Calculated properties

Calculations on orthorhombic Y₂AgIn₃ (space group Fmmm) with DFT (r2SCAN) yield a n(In 5p) per atom summed over filled states of 2.3 and a mean energy of the filled indium 5p states measured from the Fermi level of -2.64 eV. Calculations on trigonal LiTi₃Se₆ (space group P3̄m1) with r²SCAN+rVV10 yield an EFG tensor eigenvalue V_zz for Li of -0.03 ×10²¹ V/m². With DFT (r2SCAN), we obtain for orthorhombic Cu₃Ag₂In₈ (space group Cmmm) a reflectance at 450 nm of 81 %, a reflectance at 550 nm of 82 %, a reflectance at 633 nm of 81 % and a reflectance at 650 nm of 80 %. Calculations on orthorhombic Ra₂HgSb₂ (space group Ibam) with r²SCAN+rVV10 yield a n(Hg 5d) per atom summed over filled states of 9.9, a DOS-weighted average of E − E_VBM over occupied Hg 5d states of -7.32 eV, a n(Sb 5s) per atom summed over filled states of 1.8, a DOS-weighted average of E − E_VBM over occupied Sb 5s states of -8.49 eV, a n(Sb 5p) per atom summed over filled states of 4.7 and a DOS-weighted average of E − E_VBM over occupied Sb 5p states of -1.41 eV. With DFT (r2SCAN), we obtain for Nb8Co2PdSb4 (space group I-42m) an average Bader volume of Nb of 15.8 Å³, an average Bader volume of Co of 13.7 Å³, an average Bader volume of Pd of 20.4 Å³ and an average Bader volume of Sb of 24.5 Å³. Calculations on orthorhombic CaRh₆Zn₅ (space group Immm) with DFT (r2SCAN) yield a C_abs/V of a small sphere in water (400–700 nm) of 20 μm²/μm³ and a C_abs/V of a small sphere in water (700–1350 nm) of 6.6 μm²/μm³. With r²SCAN+rVV10 shifted to the HSE06 gap, we obtain for orthorhombic CsYBeSe₃ (space group Cmcm) an optical absorption edge at 1 μm⁻¹ (direct transitions only) of 3.06 eV, a computed energy difference ΔE (absorption onset minus band gap) of 0.13 eV, an optical absorption edge at 10 μm⁻¹ (direct transitions only) of 3.71 eV, an absorption coefficient at 589 nm from direct transitions of 0.00 per μm and a maximum theoretical PV efficiency for a 0.5-micrometer-thick absorber (direct absorption only) of 3.6 %. Calculations on cubic Co₃Al (space group Fm3̄m) with DFT (r2SCAN) yield a Co–Al nearest-neighbor distance of 2.45 Å and a closest Co–Co contact distance of 2.45 Å. Calculations on orthorhombic CaAuGa (space group Pnma) with DFT (r2SCAN) yield an interband ε_2 at 0.5 eV of 70, an interband ε_2 at 0.75 eV of 42, an interband ε_2 at 1 eV of 28, an interband ε_2 at 1.25 eV of 22, an interband ε_2 at 1.5 eV of 15 and an interband ε_2 at 2 eV of 15. With DFT (r2SCAN), we obtain for monoclinic NbVWMo₂ (space group P2₁/m) a V/N of 16 A^3/atom. Calculations on Ca2Pd4AgSb3 (space group P-4m2) with DFT (r2SCAN) (remark: metallic, and in good metals electrons carry most of the heat) yield a bulk-to-shear modulus ratio of 6.23, a v_l of 3.81 km/s, a shear-wave speed c_s of 1.38 km/s, a mean sound velocity v_m of 1.57 km/s, a Debye temperature of 167 K and a lower limit of lattice thermal conductivity of 0.47 W m⁻¹ K⁻¹. With DFT (r2SCAN), we obtain for orthorhombic V₄MoCr₃ (space group Pmmm) an unscreened Drude plasma frequency ħω_p of 5.48 eV, a lowest unscreened intraband plasma energy over electric-field directions of 4.36 eV, an energy of the lowest plasmon mode of 10.68 eV, a solar absorptivity of the opaque material of 39 %, a daylight transmittance of a 10 nm film of 14 % and a spectral width of the indefinite-permittivity range of 0.00 eV. With r²SCAN+rVV10, we obtain for monoclinic C₁₆H₁₂CoN₆S₂ (space group C2/c) an effective mass of holes at 2° to the a-axis of 18 m0 and a m_h* along b of 49 m0. With DFT (r2SCAN), we obtain for rhombohedral Ta₄W₃ (space group R3̄m) a lightness (L*) of 78, a redness (a*) of 0.00, a color parameter b* of 3 and a C* (CIELAB color) of 3. Calculations on C26H18N6O12 (space group P-1) with r²SCAN+rVV10 shifted to the HSE06 gap yield an index of refraction at 48° to the a-axis for a wavelength of 589 nm of 1.50, a n (λ = 589 nm, E at 11° to c) of 2.06 and an index of refraction at 43° to the a-axis for a wavelength of 589 nm of 2.29. Calculations on Na3Mg(CO3)2Cl (space group Fd-3) with r²SCAN + spin-orbit coupling yield a VB spin splitting of 0.00 meV, a valence-band spin-splitting constant of 0.00 eV Å, a conduction-electron spin splitting of 0.00 meV and a conduction-band spin-splitting constant α of 0.00 eV Å. With DFT (r2SCAN), we obtain for hexagonal InTi₄N₃ (space group P6₃/mmc) a spectral width of the indefinite-permittivity range of 0.00 eV and a mean interband ε″ (800–2500 nm) of 49. With DFT (r2SCAN), we obtain for monoclinic Ti₃SbN (space group C2/m) a mean interband ε″ (800–2500 nm) of 37. With DFT (r2SCAN), we obtain for orthorhombic Na₂NpO₄ (space group Pbam) a computed E_g (direct) of 1.52 eV and a computed SOC-corrected band gap of 1.21 eV. With DFT (r2SCAN), we obtain for hexagonal Zr₆NiSe₂ (space group P6̄2m) an intraband plasma frequency of 2.97 eV, a r.m.s. Fermi speed of 3.66 ×10⁵ m/s, a product of resistivity and mean free path of 21.7 ×10⁻¹⁶ Ω m², a lowest Drude plasma frequency of 1.16 eV, a maximum plasma frequency of 4.88 eV and a ρ × λ (best axis) of 8.14 ×10⁻¹⁶ Ω m². Calculations on tetragonal ScTiPd₄Al₂ (space group P4/mmm) with DFT (r2SCAN) yield an unscreened Drude plasma frequency ħω_p of 4.43 eV, a lowest unscreened intraband plasma energy over electric-field directions of 4.35 eV, an energy of the lowest plasmon mode of 12.90 eV, a negative of the ratio of the real to the imaginary part of the permittivity at 633 nm of 0.18, a solar absorptivity of the opaque material of 44 % and a daylight transmittance of a 10 nm film of 36 %. Calculations on tetragonal Ca₂Ni₃IrSn₄ (space group P4̄m2) with DFT (r2SCAN) yield a DOS at E_F with SOC of 0.45 per eV per atom. With DFT (r2SCAN), we obtain for tetragonal Pu₂N₂Te (space group I4/mmm) an intraband plasma frequency of 0.90 eV, a r.m.s. Fermi speed of 1.36 ×10⁵ m/s, a product of resistivity and mean free path of 101 ×10⁻¹⁶ Ω m², a lowest Drude plasma frequency of 0.68 eV, a maximum plasma frequency of 1.00 eV and a ρ × λ (best axis) of 90.0 ×10⁻¹⁶ Ω m². With DFT (r2SCAN), we obtain for Ta4NiB (space group P4/mcc) an interband ε_2 at 3 eV of 19 and an interband ε_2 at 5 eV of 12. Calculations on orthorhombic Zr₆Ru₅Pd (space group Immm) with DFT (r2SCAN) yield a n(Zr 4d) per atom summed over filled states of 2.9, a mean energy of the filled zirconium 4d states measured from the Fermi level of -2.93 eV, a n(Ru 4d) per atom summed over filled states of 7.4, a mean energy of the filled ruthenium 4d states measured from the Fermi level of -2.79 eV, a n(Pd 4d) per atom summed over filled states of 9.2 and a mean energy of the filled palladium 4d states measured from the Fermi level of -4.10 eV. Calculations on tetragonal Hf₅MnFe₄ (space group P4/mmm) with DFT (r2SCAN) yield a density of electronic states at ε_F of 0.55 per eV per atom. With DFT (r2SCAN), we obtain for trigonal PbNpZrO₆ (space group P3̄1c) a Np–O nearest-neighbor distance of 2.07 Å, a Zr–O nearest-neighbor distance of 2.11 Å and a Pb–O nearest-neighbor distance of 2.58 Å. Calculations on rhombohedral MgHf (space group R3̄m) with DFT (r2SCAN) yield a reflectance at 450 nm of 61 %, a reflectance at 550 nm of 64 %, a reflectance at 633 nm of 57 % and a reflectance at 650 nm of 57 %. Calculations on alpha-Na₃PO₄ (space group P4̄2₁c) with DFT (r2SCAN) yield an average Bader volume of Na of 8.5 Å³, an average Bader volume of P of 2.9 Å³ and an average Bader volume of O of 17.3 Å³. Calculations on monoclinic La₆SbAs₃Se₂ (space group C2/m) with r²SCAN+rVV10 yield a V/N of 30 A^3/atom. With r²SCAN+rVV10, we obtain for Rb2TlTaSe4 (space group I-42m) an energy above hull (E_hull) of 22 meV/atom, an E_coh of 4.00 eV per atom, a density of 5.46 g/cm^3 and a formation energy per atom including spin-orbit coupling of -1.088 eV per atom. With r²SCAN+rVV10, we obtain for monoclinic C₇H₆N₂S₃ (space group P2₁/c) a n(S 3p) per atom summed over filled states of 3.9 and a DOS-weighted average of E − E_VBM over occupied S 3p states of -3.95 eV.